compound, symmetry, method, net moment [μB/atom]
PbCu2S3, Cmc21, r²SCAN, 0.00
tetragonal ZrHf2Si2, "P4/mbm, No. 127", r²SCAN, 0.00
wurtzite-derived Zn2PN3, -, r²SCAN+rVV10, 0.00
SrCaSn, Pnma, r²SCAN+rVV10, 0.00
orthorhombic CaRbI3, "Pnma, No. 62", r²SCAN, 0.00
orthorhombic WY2O6, "P212121, No. 19", r²SCAN, 0.00
orthorhombic NiLa4LiO8, "Cmmm, No. 65", r²SCAN+U, 0.00
tetragonal PtFe8, "I4/mmm, No. 139", r²SCAN, 2.49
monoclinic PdCo3Te8, "C2/m, No. 12", r²SCAN+rVV10, 0.00
Nb3Tc2, I4/mmm, r²SCAN+rVV10, 0.00
Mg3P2, Ia-3, r²SCAN, 0.00
orthorhombic Cu2Pt3Ti, "Cmmm, No. 65", r²SCAN, 0.00
tetragonal Ta3ZrC4, "I4/mmm, No. 139", r²SCAN, 0.00
monoclinic YK3F6, "P21/c, No. 14", r²SCAN, 0.00
orthorhombic Ga2K3As2, "Immm, No. 71", r²SCAN, 0.00
cubic Bi2Rb, "Fd-3m, No. 227", r²SCAN, 0.00